Relaxed structures from a DFT study of Co at the coincidence interface of Ir(111) with N-terminated WC-type TaN(0001)

They can include metastable forms and reference structures, such as a clean host or a free molecule. Learned potentials proposed many of the starting structures, and made any amorphous part.

A periodic cell (CoIr93N52Ta39, net moment 2.2 μB), relaxed in r2SCAN with the first 42 atoms held:
185
Lattice="10.8748 0 0 -5.4374 9.4178 0 -0.4424 0.3898 22.8331" pbc="T T T"
Ta 2.518 2.429 19.241
Ta 5.437 3.144 19.211
Ta 8.373 3.817 19.227
Ta 0.431 4.548 19.25
Ta 3.359 5.335 19.235
Ta 6.307 6.026 19.199
Ta -1.634 6.714 19.235
Ta -3.7 8.926 19.242
Ta 7.546 0.942 19.285
Ta -0.363 1.655 19.287
Ta 1.271 7.481 19.29
Ta 4.24 8.224 19.278
Ta -0.823 9.672 19.267
N 5.052 4.891 20.339
N -2.933 5.482 20.339
N 4.171 2.059 20.404
N 7.041 2.669 20.366
N -0.926 3.288 20.415
N 2.119 4.188 20.413
N -0.013 6.172 20.416
N 3.01 7.044 20.401
N 6.004 7.678 20.366
N -2.02 8.349 20.378
N 9.274 0.473 20.512
N 1.413 1.151 20.454
N 0.789 9.212 20.477
Ir 5.238 0.463 22.201
Ir -0.283 5.341 22.249
Ir -0.427 0.524 22.306
Ir 2.227 0.54 22.324
Ir 7.886 0.484 22.339
Ir 3.841 2.701 22.312
Ir 6.597 2.845 22.31
Ir -1.568 2.986 22.341
Ir 2.414 5.045 22.276
Ir 5.122 5.132 22.324
Ir -3.023 5.276 22.327
Ir 3.671 7.456 22.255
Ir -4.503 7.576 22.338
Ir -1.763 7.695 22.265
Ir 1.035 7.58 22.386
Ir 1.052 2.857 22.463
Ir -1.244 8.754 1.645
Ir 0.121 1.698 1.719
Ir 2.863 1.654 1.71
Ir 5.604 1.659 1.657
Ir 8.316 1.709 1.677
Ir 4.222 3.995 1.666
Ir 6.937 4.041 1.652
Ir -1.226 4.092 1.682
Ir 1.488 4.053 1.699
Ir -2.608 6.417 1.664
Ir 0.108 6.416 1.679
Ir 2.838 6.352 1.668
Ir 5.537 6.365 1.664
Ir -3.997 8.736 1.69
Ir 4.202 8.732 1.683
Ir 1.502 8.751 1.68
Ir 1.488 0.905 3.914
Ir 4.222 0.891 3.876
Ir 6.932 0.897 3.885
Ir 9.639 0.907 3.899
Ir 2.859 3.236 3.88
Ir 5.575 3.243 3.882
Ir 0.125 3.271 3.897
Ir 8.281 3.26 3.883
Ir -1.242 5.622 3.901
Ir 1.498 5.599 3.908
Ir 4.204 5.59 3.887
Ir 6.917 5.605 3.882
Ir -2.584 7.967 3.89
Ir 0.143 7.97 3.909
Ir 2.854 7.959 3.88
Ir 5.551 7.951 3.898
Ir 0.134 0.119 6.098
Ir 2.861 0.12 6.101
Ir 5.584 0.114 6.121
Ir 8.288 0.105 6.12
Ir -1.235 2.478 6.118
Ir 1.487 2.476 6.123
Ir 4.216 2.469 6.121
Ir 6.929 2.474 6.125
Ir -2.596 4.829 6.119
Ir 0.129 4.827 6.108
Ir 2.839 4.819 6.124
Ir 5.566 4.811 6.117
Ir -3.942 7.179 6.102
Ir -1.226 7.184 6.111
Ir 1.491 7.173 6.122
Ir 4.211 7.167 6.102
Ir 0.088 1.696 8.314
Ir 2.848 1.708 8.329
Ir 5.579 1.696 8.343
Ir 8.25 1.675 8.342
Ir 6.901 4.036 8.342
Ir 2.85 6.335 8.35
Ir -2.554 6.44 8.33
Ir 0.15 6.391 8.328
Ir 5.582 6.355 8.326
Ir 4.232 8.711 8.302
Ir -3.927 8.77 8.298
Ir -1.175 8.788 8.33
Ir 4.187 4.008 8.35
Ir -1.279 4.087 8.359
Ir 1.442 4.053 8.358
Ir 1.527 8.689 8.365
Ir -2.512 8.092 10.449
Ir 9.608 0.817 10.472
Ir 1.442 0.945 10.457
Ir 4.215 1.079 10.498
Ir 8.063 3.174 10.538
Ir -0.075 3.255 10.488
Ir 2.668 3.323 10.528
Ir 4.386 5.432 10.515
Ir 7.077 5.659 10.531
Ir -1.077 5.811 10.523
Ir 2.968 7.791 10.468
Ir 5.648 7.939 10.453
Co 0.256 7.956 10.518
Ir 6.933 0.744 10.57
N -0.018 6.264 12.239
N 4.245 1.921 12.3
N 7.136 2.665 12.266
N 2.144 4.062 12.3
N 5.009 4.805 12.296
N -2.951 5.537 12.341
N 2.905 7.077 12.323
N 0.842 9.18 12.265
N 9.297 0.506 12.415
N 1.294 1.149 12.424
N -0.702 3.303 12.377
N 5.849 7.785 12.418
N -2.143 8.386 12.385
Ta 3.354 5.329 13.445
Ta 7.537 0.959 13.48
Ta 2.568 2.404 13.477
Ta 5.474 3.127 13.463
Ta 8.407 3.83 13.474
Ta 0.461 4.604 13.454
Ta 6.259 6.011 13.469
Ta -1.648 6.709 13.484
Ta 1.239 7.481 13.466
Ta 4.166 8.201 13.525
Ta -0.822 9.639 13.471
Ta -0.385 1.687 13.557
Ta -3.734 8.914 13.55
N 7.137 2.633 14.949
N 2.12 4.108 14.948
N 5.039 4.827 14.946
N 9.205 0.473 15.006
N 1.287 1.199 15.008
N 4.207 1.92 14.957
N -0.814 3.361 14.986
N -2.903 5.517 14.957
N 0.02 6.258 14.953
N 2.932 7.001 14.972
N 5.867 7.71 14.994
N -2.066 8.431 14.986
N 0.844 9.164 14.957
Ta 5.457 3.126 16.345
Ta 7.547 0.949 16.384
Ta -0.394 1.676 16.404
Ta 2.534 2.41 16.369
Ta 8.389 3.841 16.36
Ta 0.44 4.574 16.36
Ta 3.362 5.307 16.352
Ta 6.294 6.022 16.352
Ta -1.647 6.743 16.361
Ta 1.272 7.475 16.372
Ta 4.197 8.199 16.39
Ta -3.737 8.922 16.387
Ta -0.814 9.648 16.37
N 5.029 4.826 17.732
N -2.901 5.533 17.738
N 9.231 0.465 17.814
N 1.29 1.199 17.782
N 4.202 1.928 17.762
N 7.127 2.625 17.758
N -0.814 3.357 17.773
N 2.102 4.106 17.756
N 0.027 6.263 17.775
N 2.934 6.999 17.777
N 5.883 7.718 17.762
N -2.05 8.444 17.765
N 0.857 9.165 17.805

A periodic cell (CoIr93N52Ta39, net moment 2.3 μB), relaxed in r2SCAN with the first 42 atoms held:
185
Lattice="10.8748 0 0 -5.4374 9.4178 0 -0.4424 0.3898 22.8331" pbc="T T T"
Ta 2.518 2.429 19.241
Ta 5.437 3.144 19.211
Ta 8.373 3.817 19.227
Ta 0.431 4.548 19.25
Ta 3.359 5.335 19.235
Ta 6.307 6.026 19.199
Ta -1.634 6.714 19.235
Ta -3.7 8.926 19.242
Ta 7.546 0.942 19.285
Ta -0.363 1.655 19.287
Ta 1.271 7.481 19.29
Ta 4.24 8.224 19.278
Ta -0.823 9.672 19.267
N 5.052 4.891 20.339
N -2.933 5.482 20.339
N 4.171 2.059 20.404
N 7.041 2.669 20.366
N -0.926 3.288 20.415
N 2.119 4.188 20.413
N -0.013 6.172 20.416
N 3.01 7.044 20.401
N 6.004 7.678 20.366
N -2.02 8.349 20.378
N 9.274 0.473 20.512
N 1.413 1.151 20.454
N 0.789 9.212 20.477
Ir 5.238 0.463 22.201
Ir -0.283 5.341 22.249
Ir -0.427 0.524 22.306
Ir 2.227 0.54 22.324
Ir 7.886 0.484 22.339
Ir 3.841 2.701 22.312
Ir 6.597 2.845 22.31
Ir -1.568 2.986 22.341
Ir 2.414 5.045 22.276
Ir 5.122 5.132 22.324
Ir -3.023 5.276 22.327
Ir 3.671 7.456 22.255
Ir -4.503 7.576 22.338
Ir -1.763 7.695 22.265
Ir 1.035 7.58 22.386
Ir 1.052 2.857 22.463
Ir -1.255 8.751 1.642
Ir 2.853 1.65 1.71
Ir 0.109 1.692 1.718
Ir 5.594 1.654 1.657
Ir 8.306 1.705 1.678
Ir 1.476 4.046 1.703
Ir 4.213 3.99 1.665
Ir 6.929 4.037 1.652
Ir -1.236 4.086 1.684
Ir 2.828 6.346 1.666
Ir -2.618 6.412 1.662
Ir 0.096 6.412 1.677
Ir 5.527 6.361 1.662
Ir -4.007 8.732 1.687
Ir 1.491 8.747 1.679
Ir 4.191 8.726 1.683
Ir 1.47 0.892 3.912
Ir 4.203 0.882 3.877
Ir 6.912 0.887 3.884
Ir 9.616 0.897 3.905
Ir 2.84 3.226 3.881
Ir 5.556 3.234 3.882
Ir 0.105 3.262 3.905
Ir 8.26 3.252 3.885
Ir -1.261 5.613 3.901
Ir 1.478 5.589 3.903
Ir 4.186 5.582 3.885
Ir 6.896 5.598 3.88
Ir 2.834 7.948 3.878
Ir 5.533 7.944 3.892
Ir -2.606 7.958 3.883
Ir 0.123 7.962 3.909
Ir 0.1 0.103 6.099
Ir 2.829 0.109 6.104
Ir -1.265 2.469 6.118
Ir 1.459 2.46 6.119
Ir 4.189 2.454 6.122
Ir 6.901 2.46 6.124
Ir -2.627 4.819 6.118
Ir 0.098 4.822 6.118
Ir 2.815 4.805 6.12
Ir 5.539 4.797 6.118
Ir -3.973 7.167 6.1
Ir -1.261 7.179 6.099
Ir 1.461 7.164 6.114
Ir 4.18 7.153 6.104
Ir 0.115 9.517 6.123
Ir 2.821 9.509 6.118
Ir 0.051 1.677 8.312
Ir 2.82 1.693 8.334
Ir 8.218 1.65 8.34
Ir 1.4 4.023 8.338
Ir 4.172 3.991 8.342
Ir 6.869 4.019 8.343
Ir 2.805 6.318 8.339
Ir 5.549 6.34 8.327
Ir -2.583 6.435 8.335
Ir 0.101 6.404 8.319
Ir 4.186 8.693 8.306
Ir -3.969 8.759 8.299
Ir -1.215 8.772 8.331
Ir 5.557 1.661 8.356
Ir -1.325 4.068 8.354
Ir 1.465 8.672 8.374
Ir -2.553 8.087 10.441
Ir 9.562 0.796 10.47
Ir 1.4 0.936 10.458
Ir 4.192 1.054 10.506
Ir 8.001 3.112 10.531
Ir -0.119 3.252 10.472
Ir 2.651 3.291 10.529
Ir 4.336 5.411 10.523
Co 1.409 5.574 10.527
Ir 7.048 5.639 10.535
Ir -1.117 5.864 10.519
Ir 2.922 7.76 10.47
Ir 5.603 7.924 10.457
Ir 6.872 0.655 10.56
N 0.064 6.235 12.214
N 4.263 1.928 12.292
N 7.155 2.689 12.291
N 2.157 4.099 12.315
N 5.037 4.817 12.292
N -2.913 5.536 12.32
N 0.906 9.215 12.286
N 9.313 0.52 12.423
N 1.302 1.162 12.422
N -0.682 3.329 12.382
N 2.951 7.115 12.356
N 5.861 7.792 12.419
N -2.104 8.401 12.355
Ta -0.792 9.646 13.447
Ta 7.566 0.985 13.483
Ta 2.587 2.42 13.476
Ta 5.486 3.144 13.466
Ta 8.433 3.849 13.477
Ta 0.487 4.607 13.496
Ta 3.39 5.343 13.47
Ta 6.297 6.026 13.468
Ta -1.606 6.719 13.456
Ta 1.261 7.498 13.454
Ta 4.203 8.216 13.544
Ta -3.701 8.918 13.534
Ta -0.358 1.703 13.557
N 5.06 4.836 14.948
N -2.877 5.532 14.948
N 9.229 0.483 15.014
N 1.31 1.206 15.005
N 4.221 1.928 14.953
N 7.15 2.647 14.958
N -0.791 3.371 14.992
N 2.146 4.114 14.961
N 0.04 6.271 14.95
N 2.959 7.009 14.981
N 5.896 7.717 14.995
N -2.044 8.436 14.971
N 0.863 9.173 14.956
Ta 5.471 3.133 16.346
Ta 7.561 0.957 16.385
Ta -0.379 1.683 16.405
Ta 2.549 2.414 16.37
Ta 8.403 3.849 16.361
Ta 0.455 4.582 16.369
Ta 3.377 5.314 16.36
Ta 6.312 6.029 16.351
Ta -1.631 6.752 16.354
Ta 1.287 7.483 16.37
Ta 4.215 8.206 16.395
Ta -3.719 8.928 16.382
Ta -0.799 9.654 16.363
N 5.04 4.83 17.733
N -2.89 5.539 17.736
N 9.239 0.47 17.815
N 1.299 1.202 17.781
N 4.212 1.93 17.761
N 7.136 2.629 17.758
N -0.807 3.361 17.774
N 2.112 4.108 17.761
N 0.035 6.27 17.775
N 2.943 7.005 17.78
N 5.896 7.723 17.762
N -2.039 8.448 17.761
N 0.865 9.169 17.803

A periodic cell (CoIr93N52Ta39, net moment 2.3 μB), relaxed in r2SCAN with the first 42 atoms held:
185
Lattice="10.8748 0 0 -5.4374 9.4178 0 -0.4424 0.3898 22.8331" pbc="T T T"
Ta 2.518 2.429 19.241
Ta 5.437 3.144 19.211
Ta 8.373 3.817 19.227
Ta 0.431 4.548 19.25
Ta 3.359 5.335 19.235
Ta 6.307 6.026 19.199
Ta -1.634 6.714 19.235
Ta -3.7 8.926 19.242
Ta 7.546 0.942 19.285
Ta -0.363 1.655 19.287
Ta 1.271 7.481 19.29
Ta 4.24 8.224 19.278
Ta -0.823 9.672 19.267
N 5.052 4.891 20.339
N -2.933 5.482 20.339
N 4.171 2.059 20.404
N 7.041 2.669 20.366
N -0.926 3.288 20.415
N 2.119 4.188 20.413
N -0.013 6.172 20.416
N 3.01 7.044 20.401
N 6.004 7.678 20.366
N -2.02 8.349 20.378
N 9.274 0.473 20.512
N 1.413 1.151 20.454
N 0.789 9.212 20.477
Ir 5.238 0.463 22.201
Ir -0.283 5.341 22.249
Ir -0.427 0.524 22.306
Ir 2.227 0.54 22.324
Ir 7.886 0.484 22.339
Ir 3.841 2.701 22.312
Ir 6.597 2.845 22.31
Ir -1.568 2.986 22.341
Ir 2.414 5.045 22.276
Ir 5.122 5.132 22.324
Ir -3.023 5.276 22.327
Ir 3.671 7.456 22.255
Ir -4.503 7.576 22.338
Ir -1.763 7.695 22.265
Ir 1.035 7.58 22.386
Ir 1.052 2.857 22.463
Ir -1.247 8.755 1.641
Ir 0.118 1.696 1.721
Ir 2.86 1.654 1.712
Ir 5.602 1.658 1.658
Ir 8.314 1.708 1.678
Ir 1.485 4.05 1.702
Ir 4.22 3.994 1.667
Ir 6.936 4.04 1.653
Ir -1.227 4.089 1.682
Ir -2.61 6.416 1.663
Ir 0.106 6.415 1.679
Ir 2.838 6.35 1.665
Ir 5.536 6.364 1.665
Ir -4 8.736 1.69
Ir 4.201 8.732 1.685
Ir 1.5 8.751 1.678
Ir 1.486 0.904 3.918
Ir 4.218 0.89 3.878
Ir 6.926 0.894 3.885
Ir 9.631 0.905 3.906
Ir 2.855 3.236 3.883
Ir 5.571 3.241 3.882
Ir 0.12 3.272 3.905
Ir 8.275 3.258 3.886
Ir -1.243 5.62 3.895
Ir 1.492 5.599 3.901
Ir 4.202 5.588 3.888
Ir 6.914 5.602 3.884
Ir 5.549 7.95 3.898
Ir -2.587 7.965 3.887
Ir 0.138 7.967 3.902
Ir 2.85 7.955 3.877
Ir 0.127 0.118 6.098
Ir 2.854 0.117 6.103
Ir -1.241 2.478 6.118
Ir 1.48 2.479 6.125
Ir 4.208 2.468 6.125
Ir 6.921 2.465 6.127
Ir -2.598 4.826 6.118
Ir 0.122 4.833 6.122
Ir 2.832 4.823 6.121
Ir 5.563 4.807 6.12
Ir -3.947 7.176 6.098
Ir -1.23 7.184 6.108
Ir 1.484 7.173 6.119
Ir 4.204 7.167 6.101
Ir 0.138 9.52 6.121
Ir 2.843 9.517 6.116
Ir 0.081 1.697 8.316
Ir 2.83 1.704 8.326
Ir 8.249 1.653 8.327
Ir 4.177 4.01 8.345
Ir 6.902 4.029 8.338
Ir -2.55 6.441 8.333
Ir 0.143 6.403 8.335
Ir 5.583 6.361 8.313
Ir 4.22 8.712 8.298
Ir -3.94 8.767 8.297
Ir -1.191 8.778 8.332
Ir 5.577 1.665 8.353
Ir -1.281 4.086 8.368
Ir 1.437 4.056 8.364
Ir 2.837 6.346 8.353
Ir 1.496 8.671 8.389
Ir -2.534 8.076 10.443
Ir 9.591 0.816 10.468
Ir 1.428 0.943 10.454
Ir 4.177 1.025 10.498
Ir 8.096 3.127 10.525
Ir -0.069 3.262 10.497
Ir 2.671 3.321 10.525
Ir 4.352 5.485 10.505
Ir 7.099 5.644 10.528
Ir -1.037 5.88 10.525
Ir 2.973 7.81 10.477
Ir 5.634 7.934 10.451
Ir 6.881 0.674 10.565
Co 5.535 3.219 10.618
N -0.008 6.255 12.232
N 4.241 1.915 12.306
N 7.136 2.683 12.284
N 2.15 4.061 12.301
N 5.022 4.81 12.293
N -2.949 5.531 12.341
N 2.916 7.083 12.314
N 0.888 9.209 12.277
N 9.289 0.515 12.416
N 1.301 1.154 12.422
N -0.711 3.303 12.376
N 5.85 7.778 12.418
N -2.132 8.399 12.364
Ta 0.463 4.602 13.445
Ta 1.235 7.481 13.429
Ta 7.545 0.976 13.484
Ta 2.571 2.409 13.484
Ta 5.468 3.133 13.497
Ta 8.406 3.842 13.486
Ta 3.358 5.326 13.454
Ta 6.268 6.013 13.482
Ta -1.645 6.716 13.463
Ta 4.179 8.203 13.526
Ta -3.729 8.912 13.544
Ta -0.803 9.637 13.454
Ta -0.377 1.685 13.558
N 2.124 4.109 14.95
N 0.024 6.26 14.944
N 9.213 0.474 15.008
N 1.293 1.2 15.007
N 4.212 1.923 14.96
N 7.135 2.64 14.961
N -0.81 3.362 14.987
N 5.041 4.827 14.951
N -2.897 5.522 14.958
N 2.939 6.998 14.965
N 5.873 7.711 14.994
N -2.059 8.431 14.975
N 0.847 9.166 14.952
Ta 7.55 0.949 16.385
Ta -0.39 1.677 16.404
Ta 2.536 2.41 16.371
Ta 5.459 3.127 16.357
Ta 8.393 3.843 16.364
Ta 0.442 4.576 16.358
Ta 3.363 5.309 16.353
Ta 6.298 6.024 16.355
Ta -1.643 6.745 16.356
Ta 1.275 7.476 16.362
Ta 4.201 8.2 16.39
Ta -3.732 8.923 16.384
Ta -0.81 9.648 16.366
N 5.03 4.829 17.735
N -2.897 5.535 17.738
N 9.233 0.466 17.814
N 1.292 1.199 17.781
N 4.203 1.926 17.764
N 7.131 2.624 17.76
N -0.811 3.358 17.773
N 2.102 4.106 17.757
N 0.029 6.265 17.771
N 2.934 7.001 17.776
N 5.886 7.72 17.762
N -2.047 8.445 17.762
N 0.858 9.164 17.802

A periodic cell (CoIr92N52Ta39, net moment 2.5 μB), relaxed in r2SCAN with the first 42 atoms held:
184
Lattice="10.8748 0 0 -5.4374 9.4178 0 -0.4424 0.3898 22.8331" pbc="T T T"
Ta 2.518 2.429 19.241
Ta 5.437 3.144 19.211
Ta 8.373 3.817 19.227
Ta 0.431 4.548 19.25
Ta 3.359 5.335 19.235
Ta 6.307 6.026 19.199
Ta -1.634 6.714 19.235
Ta -3.7 8.926 19.242
Ta 7.546 0.942 19.285
Ta -0.363 1.655 19.287
Ta 1.271 7.481 19.29
Ta 4.24 8.224 19.278
Ta -0.823 9.672 19.267
N 5.052 4.891 20.339
N -2.933 5.482 20.339
N 4.171 2.059 20.404
N 7.041 2.669 20.366
N -0.926 3.288 20.415
N 2.119 4.188 20.413
N -0.013 6.172 20.416
N 3.01 7.044 20.401
N 6.004 7.678 20.366
N -2.02 8.349 20.378
N 9.274 0.473 20.512
N 1.413 1.151 20.454
N 0.789 9.212 20.477
Ir 5.238 0.463 22.201
Ir -0.283 5.341 22.249
Ir -0.427 0.524 22.306
Ir 2.227 0.54 22.324
Ir 7.886 0.484 22.339
Ir 3.841 2.701 22.312
Ir 6.597 2.845 22.31
Ir -1.568 2.986 22.341
Ir 2.414 5.045 22.276
Ir 5.122 5.132 22.324
Ir -3.023 5.276 22.327
Ir 3.671 7.456 22.255
Ir -4.503 7.576 22.338
Ir -1.763 7.695 22.265
Ir 1.035 7.58 22.386
Ir 1.052 2.857 22.463
Ir -1.25 8.756 1.649
Ir 0.117 1.696 1.724
Ir 2.857 1.659 1.722
Ir 5.597 1.659 1.661
Ir 8.312 1.709 1.681
Ir 4.218 3.995 1.67
Ir 6.934 4.042 1.655
Ir -1.229 4.091 1.686
Ir 1.483 4.05 1.705
Ir -2.612 6.418 1.667
Ir 0.103 6.417 1.678
Ir 2.835 6.352 1.669
Ir 5.534 6.367 1.667
Ir -4.002 8.739 1.694
Ir 4.198 8.733 1.689
Ir 1.498 8.752 1.68
Ir 1.478 0.904 3.93
Ir 4.217 0.889 3.888
Ir 6.925 0.897 3.886
Ir 9.628 0.906 3.913
Ir 2.851 3.241 3.894
Ir 5.567 3.244 3.887
Ir 0.115 3.273 3.909
Ir 8.272 3.261 3.889
Ir -1.248 5.624 3.905
Ir 1.489 5.599 3.907
Ir 4.198 5.592 3.888
Ir 6.909 5.606 3.888
Ir -2.592 7.968 3.892
Ir 0.137 7.969 3.912
Ir 2.847 7.957 3.885
Ir 5.543 7.951 3.908
Ir 0.116 0.117 6.119
Ir 2.847 0.12 6.118
Ir 5.571 0.113 6.127
Ir -1.249 2.48 6.127
Ir 1.47 2.48 6.137
Ir 4.202 2.469 6.13
Ir 6.916 2.471 6.129
Ir -2.607 4.831 6.127
Ir 0.12 4.839 6.128
Ir 2.831 4.815 6.122
Ir 5.555 4.813 6.126
Ir -3.953 7.181 6.107
Ir -1.233 7.189 6.115
Ir 1.486 7.176 6.129
Ir 4.195 7.166 6.12
Ir 2.837 9.517 6.127
Ir 0.067 1.701 8.328
Ir 2.833 1.716 8.339
Ir 8.236 1.657 8.349
Ir 6.894 4.036 8.344
Ir 0.151 6.413 8.338
Ir 5.565 6.359 8.343
Ir -2.552 6.454 8.339
Ir 4.195 8.701 8.334
Ir -3.949 8.772 8.312
Ir -1.193 8.789 8.339
Ir 5.574 1.683 8.359
Ir 4.167 4.021 8.354
Ir -1.291 4.097 8.37
Ir 1.427 4.065 8.371
Ir 2.833 6.365 8.39
Ir 1.482 8.683 8.391
Ir -2.51 8.094 10.443
Ir 6.867 0.688 10.548
Ir 9.577 0.808 10.466
Ir 1.418 0.947 10.461
Ir 4.199 1.087 10.507
Ir 8.01 3.121 10.537
Ir -0.104 3.279 10.5
Ir 2.658 3.333 10.524
Ir 4.412 5.41 10.52
Ir 7.107 5.649 10.529
Ir -1.005 5.898 10.523
Co 2.993 7.787 10.5
Ir 5.619 7.936 10.459
N 0.006 6.256 12.229
N 4.253 1.923 12.3
N 7.145 2.678 12.286
N 2.152 4.05 12.306
N 5.019 4.801 12.305
N -2.943 5.538 12.341
N 2.94 7.078 12.29
N 0.913 9.196 12.253
N 9.293 0.496 12.408
N 1.291 1.151 12.424
N -0.716 3.302 12.38
N 5.867 7.782 12.415
N -2.119 8.4 12.365
Ta 0.467 4.598 13.446
Ta 3.358 5.341 13.435
Ta 1.254 7.473 13.416
Ta -0.793 9.633 13.441
Ta 7.552 0.969 13.474
Ta 2.573 2.397 13.479
Ta 5.481 3.132 13.469
Ta 8.41 3.837 13.479
Ta 6.269 6.014 13.476
Ta -1.635 6.712 13.461
Ta 4.174 8.185 13.509
Ta -3.717 8.909 13.542
Ta -0.379 1.681 13.554
N 2.125 4.106 14.948
N 5.045 4.828 14.948
N 0.029 6.256 14.941
N 0.854 9.162 14.942
N 9.216 0.469 15.002
N 1.295 1.197 15.004
N 4.215 1.919 14.952
N 7.14 2.637 14.957
N -0.807 3.358 14.987
N -2.893 5.521 14.956
N 2.945 6.995 14.963
N 5.88 7.706 14.991
N -2.053 8.429 14.973
Ta 5.462 3.125 16.346
Ta 3.366 5.306 16.349
Ta 7.553 0.947 16.38
Ta -0.388 1.675 16.402
Ta 2.54 2.408 16.368
Ta 8.395 3.841 16.361
Ta 0.445 4.574 16.357
Ta 6.301 6.022 16.352
Ta -1.639 6.743 16.354
Ta 1.278 7.474 16.358
Ta 4.205 8.198 16.385
Ta -3.729 8.921 16.383
Ta -0.806 9.646 16.36
N 5.032 4.826 17.732
N -2.895 5.534 17.737
N 9.234 0.465 17.812
N 1.294 1.198 17.78
N 4.206 1.926 17.761
N 7.131 2.623 17.757
N -0.81 3.356 17.772
N 2.105 4.104 17.756
N 0.032 6.264 17.77
N 2.937 6.999 17.773
N 5.888 7.718 17.761
N -2.044 8.444 17.761
N 0.861 9.163 17.8

A periodic cell (CoIr92N52Ta39, net moment 2.2 μB), relaxed in r2SCAN with the first 42 atoms held:
184
Lattice="10.8748 0 0 -5.4374 9.4178 0 -0.4424 0.3898 22.8331" pbc="T T T"
Ta 2.518 2.429 19.241
Ta 5.437 3.144 19.211
Ta 8.373 3.817 19.227
Ta 0.431 4.548 19.25
Ta 3.359 5.335 19.235
Ta 6.307 6.026 19.199
Ta -1.634 6.714 19.235
Ta -3.7 8.926 19.242
Ta 7.546 0.942 19.285
Ta -0.363 1.655 19.287
Ta 1.271 7.481 19.29
Ta 4.24 8.224 19.278
Ta -0.823 9.672 19.267
N 5.052 4.891 20.339
N -2.933 5.482 20.339
N 4.171 2.059 20.404
N 7.041 2.669 20.366
N -0.926 3.288 20.415
N 2.119 4.188 20.413
N -0.013 6.172 20.416
N 3.01 7.044 20.401
N 6.004 7.678 20.366
N -2.02 8.349 20.378
N 9.274 0.473 20.512
N 1.413 1.151 20.454
N 0.789 9.212 20.477
Ir 5.238 0.463 22.201
Ir -0.283 5.341 22.249
Ir -0.427 0.524 22.306
Ir 2.227 0.54 22.324
Ir 7.886 0.484 22.339
Ir 3.841 2.701 22.312
Ir 6.597 2.845 22.31
Ir -1.568 2.986 22.341
Ir 2.414 5.045 22.276
Ir 5.122 5.132 22.324
Ir -3.023 5.276 22.327
Ir 3.671 7.456 22.255
Ir -4.503 7.576 22.338
Ir -1.763 7.695 22.265
Ir 1.035 7.58 22.386
Ir 1.052 2.857 22.463
Ir -1.243 8.756 1.645
Ir 0.12 1.699 1.723
Ir 2.863 1.656 1.713
Ir 5.604 1.66 1.659
Ir 8.317 1.711 1.679
Ir 4.222 3.998 1.67
Ir 6.938 4.042 1.654
Ir -1.224 4.092 1.685
Ir 1.49 4.054 1.707
Ir -2.607 6.418 1.666
Ir 0.109 6.417 1.682
Ir 2.841 6.355 1.672
Ir 5.538 6.367 1.669
Ir -3.997 8.739 1.691
Ir 4.203 8.734 1.687
Ir 1.504 8.751 1.683
Ir 1.491 0.907 3.923
Ir 4.224 0.892 3.882
Ir 6.931 0.901 3.886
Ir 9.636 0.91 3.908
Ir 2.86 3.236 3.887
Ir 5.577 3.243 3.885
Ir 0.123 3.275 3.909
Ir 8.279 3.264 3.891
Ir -1.24 5.626 3.902
Ir 1.495 5.596 3.918
Ir 4.207 5.589 3.899
Ir 6.919 5.607 3.882
Ir -2.583 7.971 3.891
Ir 0.145 7.973 3.913
Ir 2.855 7.964 3.888
Ir 5.554 7.954 3.902
Ir 0.132 0.123 6.103
Ir 2.862 0.125 6.111
Ir 5.586 0.116 6.133
Ir -1.238 2.481 6.125
Ir 1.485 2.482 6.134
Ir 4.219 2.473 6.13
Ir 6.932 2.479 6.14
Ir -2.591 4.832 6.123
Ir 0.126 4.839 6.136
Ir 2.843 4.822 6.136
Ir 5.568 4.813 6.121
Ir -3.942 7.183 6.103
Ir -1.222 7.191 6.114
Ir 1.492 7.176 6.125
Ir 4.211 7.172 6.108
Ir 2.847 9.52 6.117
Ir 0.073 1.714 8.327
Ir 2.848 1.716 8.337
Ir -2.545 6.448 8.338
Ir 0.155 6.416 8.338
Ir 5.586 6.354 8.329
Ir 4.221 8.725 8.305
Ir -3.935 8.779 8.3
Ir -1.178 8.793 8.338
Ir 5.606 1.689 8.378
Ir 8.247 1.684 8.361
Ir 4.196 4.007 8.355
Ir -1.262 4.1 8.368
Ir 1.446 4.061 8.38
Ir 6.929 4.051 8.351
Ir 2.846 6.35 8.358
Ir 1.506 8.689 8.396
Ir -2.511 8.105 10.444
Ir 9.59 0.818 10.47
Ir 1.424 0.957 10.453
Ir 4.209 1.071 10.504
Ir -0.127 3.255 10.514
Ir 2.687 3.327 10.524
Ir 4.4 5.415 10.52
Ir 7.106 5.653 10.521
Ir -1.023 5.892 10.521
Ir 2.985 7.79 10.48
Ir 5.639 7.937 10.45
Ir 6.88 0.656 10.589
Co 7.934 3.088 10.566
N -0.017 6.248 12.232
N 4.243 1.912 12.299
N 7.123 2.632 12.271
N 2.142 4.054 12.293
N 5.011 4.792 12.299
N -2.947 5.494 12.324
N 2.903 7.075 12.317
N 0.884 9.194 12.294
N 9.283 0.502 12.411
N 1.289 1.143 12.419
N -0.813 3.323 12.355
N 5.85 7.78 12.416
N -2.132 8.396 12.369
Ta 0.451 4.578 13.435
Ta 3.352 5.331 13.44
Ta 1.224 7.47 13.436
Ta 7.544 0.969 13.478
Ta -0.378 1.694 13.539
Ta 2.56 2.401 13.478
Ta 5.476 3.124 13.462
Ta 8.376 3.827 13.491
Ta 6.264 6.008 13.468
Ta -1.657 6.702 13.458
Ta 4.177 8.197 13.525
Ta -3.732 8.905 13.547
Ta -0.815 9.631 13.451
N 2.118 4.103 14.943
N 5.039 4.826 14.946
N 0.018 6.25 14.938
N 9.215 0.47 15.003
N 1.287 1.198 15.004
N 4.206 1.916 14.954
N 7.128 2.628 14.962
N -0.81 3.356 14.981
N -2.905 5.521 14.958
N 2.936 6.993 14.963
N 5.869 7.709 14.992
N -2.064 8.427 14.977
N 0.842 9.158 14.957
Ta 5.454 3.124 16.346
Ta 3.36 5.304 16.349
Ta 7.547 0.945 16.384
Ta -0.392 1.675 16.4
Ta 2.534 2.407 16.367
Ta 8.389 3.84 16.361
Ta 0.439 4.571 16.354
Ta 6.293 6.021 16.351
Ta -1.647 6.741 16.354
Ta 1.271 7.471 16.363
Ta 4.198 8.197 16.388
Ta -3.735 8.921 16.384
Ta -0.814 9.644 16.365
N 5.027 4.825 17.732
N -2.901 5.533 17.737
N 9.232 0.464 17.812
N 1.29 1.198 17.78
N 4.202 1.925 17.762
N 7.127 2.622 17.758
N -0.814 3.356 17.771
N 2.1 4.104 17.755
N 0.027 6.261 17.77
N 2.932 6.998 17.774
N 5.883 7.717 17.761
N -2.049 8.442 17.762
N 0.857 9.162 17.802
